Relaxed structures from a DFT study of N on P's site next to O on P's site in InP (F-43m)

They can include metastable forms, forms that only their symmetry keeps from distorting, and reference structures, such as a clean host or a free molecule. Many lattices were held, and may come from another functional. Learned potentials proposed many of the starting structures, and made any amorphous part.

A supercell with the defect (32 In, 1 N, 1 O and 30 P atoms, charge +1), relaxed in r2SCAN:
64
Lattice="0 0 11.8134 0 11.8135 0 -11.8135 0 0" pbc="T T T"
In -5.901 0.002 0.039
In -0.009 0.009 0.035
In -2.968 2.968 0.018
In -0.003 5.902 0.039
In -8.902 2.892 0.069
In -2.892 8.902 0.068
P -4.378 1.464 1.535
P -7.382 4.4 1.468
P -1.464 4.378 1.536
P -10.306 7.391 1.493
P -4.399 7.382 1.468
P -7.39 10.306 1.493
P -10.399 1.395 1.638
P -1.396 10.4 1.638
In -8.873 5.853 2.941
In -5.852 8.873 2.941
In -5.941 2.907 2.951
In -2.907 5.941 2.952
In -2.803 0.179 3.135
In -0.179 2.802 3.135
In -11.601 8.949 3.054
In -8.949 11.601 3.054
O -10.075 10.075 4.195
P -7.449 1.395 4.433
N -1.536 1.536 4.45
P -10.404 4.387 4.426
P -4.411 4.411 4.393
P -7.374 7.374 4.383
P -1.395 7.45 4.433
P -4.386 10.404 4.427
In -8.934 8.934 5.698
In -2.878 2.876 5.755
In -5.906 0.007 5.918
In -8.872 2.964 5.87
In -5.897 5.898 5.9
In -0.007 5.906 5.918
In -2.963 8.871 5.87
In -0.436 0.436 5.961
P -10.387 1.491 7.329
P -4.393 1.49 7.342
P -1.489 4.39 7.34
P -10.334 7.452 7.304
P -7.451 10.333 7.305
P -1.491 10.388 7.33
P -7.394 4.421 7.362
P -4.419 7.392 7.364
In -5.911 2.954 8.844
In -8.869 5.93 8.818
In -2.954 5.903 8.844
In -11.792 8.898 8.833
In -5.93 8.868 8.818
In -8.899 11.791 8.832
In -2.984 0.02 8.886
In -0.018 2.984 8.887
P -7.405 1.458 10.336
P -4.429 4.426 10.329
P -7.376 7.376 10.31
P -1.459 7.403 10.335
P -1.479 1.48 10.358
P -10.324 4.43 10.358
P -10.346 10.346 10.356
P -4.43 10.324 10.357
In -5.905 5.905 11.804
In -8.844 8.844 11.79

A supercell with the defect (32 In, 1 N, 1 O and 30 P atoms, charge +1), relaxed in HSE06:
64
Lattice="0 0 11.8134 0 11.8135 0 -11.8135 0 0" pbc="T T T"
In -5.899 0.002 0.038
In -0.009 0.009 0.037
In -2.968 2.968 0.023
In -0.002 5.899 0.038
In -8.901 2.891 0.068
In -2.891 8.901 0.067
P -4.379 1.463 1.538
P -7.382 4.398 1.468
P -1.463 4.378 1.538
P -10.303 7.387 1.487
P -4.397 7.381 1.468
P -7.386 10.303 1.486
P -10.399 1.393 1.64
P -1.394 10.399 1.639
In -8.873 5.851 2.939
In -5.852 8.872 2.939
In -5.944 2.905 2.953
In -2.904 5.943 2.953
In -11.594 8.945 3.048
In -8.944 11.592 3.048
In -2.801 0.178 3.139
In -0.178 2.8 3.139
O -10.047 10.046 4.169
P -7.454 1.393 4.433
P -10.405 4.388 4.427
P -4.415 4.415 4.389
P -7.369 7.369 4.38
P -1.393 7.455 4.434
P -4.388 10.405 4.427
N -1.543 1.543 4.454
In -8.926 8.926 5.692
In -2.888 2.887 5.75
In -5.908 0.007 5.919
In -8.875 2.963 5.871
In -5.896 5.898 5.9
In -0.006 5.909 5.919
In -2.963 8.875 5.872
In -0.47 0.471 5.988
P -10.393 1.496 7.335
P -4.393 1.491 7.341
P -1.489 4.391 7.339
P -10.332 7.454 7.304
P -7.453 10.332 7.303
P -1.496 10.395 7.335
P -7.394 4.42 7.362
P -4.418 7.393 7.364
In -5.911 2.953 8.844
In -8.869 5.929 8.818
In -2.953 5.904 8.844
In -11.79 8.901 8.832
In -5.929 8.868 8.818
In -8.9 11.788 8.832
In -2.989 0.021 8.892
In -0.02 2.988 8.892
P -7.406 1.457 10.334
P -4.427 4.425 10.328
P -7.373 7.373 10.308
P -1.457 7.405 10.333
P -1.481 1.481 10.361
P -10.323 4.431 10.36
P -10.346 10.346 10.357
P -4.431 10.324 10.359
In -5.902 5.902 11.804
In -8.84 8.84 11.786

A supercell with the defect (32 In, 1 N, 1 O and 30 P atoms, charge +1), relaxed in PBEsol:
64
Lattice="0 0 11.8134 0 11.8135 0 -11.8135 0 0" pbc="T T T"
In -5.9 0.002 0.038
In -0.011 0.011 0.037
In -2.97 2.969 0.021
In -0.002 5.9 0.038
In -8.902 2.891 0.069
In -2.891 8.902 0.068
P -4.38 1.464 1.536
P -7.381 4.399 1.468
P -1.464 4.379 1.536
P -10.302 7.388 1.487
P -4.398 7.381 1.468
P -7.387 10.303 1.487
P -10.398 1.396 1.638
P -1.397 10.399 1.638
In -8.873 5.852 2.94
In -5.852 8.873 2.939
In -5.944 2.905 2.954
In -2.905 5.942 2.953
In -2.802 0.18 3.137
In -0.18 2.801 3.137
In -11.595 8.946 3.051
In -8.946 11.595 3.052
O -10.067 10.067 4.192
P -7.451 1.394 4.434
N -1.541 1.54 4.448
P -10.406 4.388 4.426
P -4.411 4.412 4.39
P -7.368 7.368 4.38
P -1.394 7.451 4.434
P -4.389 10.405 4.426
In -8.927 8.928 5.694
In -2.878 2.877 5.753
In -5.906 0.007 5.919
In -8.874 2.964 5.87
In -5.892 5.895 5.899
In -0.007 5.906 5.918
In -2.964 8.873 5.87
In -0.449 0.449 5.973
P -10.389 1.498 7.337
P -4.393 1.491 7.342
P -1.489 4.391 7.34
P -10.334 7.452 7.304
P -7.451 10.333 7.305
P -1.499 10.39 7.336
P -7.393 4.42 7.361
P -4.418 7.392 7.364
In -5.912 2.953 8.843
In -8.868 5.93 8.817
In -2.954 5.903 8.844
In -11.791 8.899 8.832
In -5.928 8.869 8.817
In -8.901 11.789 8.832
In -2.987 0.023 8.889
In -0.022 2.987 8.891
P -7.406 1.458 10.335
P -4.429 4.425 10.327
P -7.373 7.373 10.307
P -1.459 7.403 10.334
P -1.482 1.482 10.361
P -10.322 4.432 10.359
P -10.348 10.347 10.358
P -4.43 10.324 10.358
In -5.903 5.904 11.803
In -8.841 8.841 11.784

A supercell with the defect (32 In, 1 N, 1 O and 30 P atoms, charge +1), relaxed in RPBE:
64
Lattice="0 0 11.8134 0 11.8135 0 -11.8135 0 0" pbc="T T T"
In -5.904 0.003 0.04
In -0.01 0.01 0.03
In -2.967 2.967 0.017
In -0.002 5.904 0.04
In -8.901 2.895 0.062
In -2.895 8.899 0.06
P -4.38 1.462 1.534
P -7.383 4.403 1.469
P -1.462 4.381 1.533
P -10.314 7.401 1.505
P -4.403 7.383 1.468
P -7.401 10.315 1.504
P -10.397 1.405 1.626
P -1.405 10.395 1.624
In -8.876 5.856 2.945
In -5.858 8.875 2.943
In -5.939 2.91 2.952
In -2.91 5.94 2.952
In -2.805 0.167 3.122
In -0.172 2.805 3.123
In -11.625 8.96 3.064
In -8.962 11.625 3.065
O -10.154 10.153 4.269
P -7.445 1.402 4.436
N -1.517 1.515 4.434
P -10.403 4.385 4.423
P -4.407 4.408 4.396
P -7.385 7.384 4.389
P -1.401 7.444 4.435
P -4.387 10.401 4.423
In -2.862 2.859 5.746
In -8.946 8.947 5.716
In -5.903 0.006 5.918
In -0.373 0.374 5.911
In -8.868 2.968 5.874
In -5.899 5.899 5.898
In -0.007 5.902 5.918
In -2.967 8.868 5.873
P -10.375 1.479 7.325
P -4.384 1.489 7.337
P -1.49 4.383 7.336
P -10.334 7.446 7.309
P -7.446 10.333 7.31
P -1.478 10.375 7.325
P -7.389 4.422 7.368
P -4.421 7.39 7.367
In -5.899 2.951 8.841
In -8.869 5.93 8.822
In -2.951 5.899 8.841
In -11.791 8.893 8.836
In -5.929 8.869 8.822
In -8.893 11.791 8.836
In -2.972 0.014 8.875
In -0.014 2.974 8.874
P -7.4 1.461 10.334
P -4.427 4.427 10.33
P -7.377 7.378 10.315
P -1.46 7.399 10.333
P -1.479 1.48 10.353
P -10.326 4.429 10.355
P -10.345 10.345 10.357
P -4.429 10.327 10.355
In -5.906 5.905 11.805
In -8.846 8.846 11.797
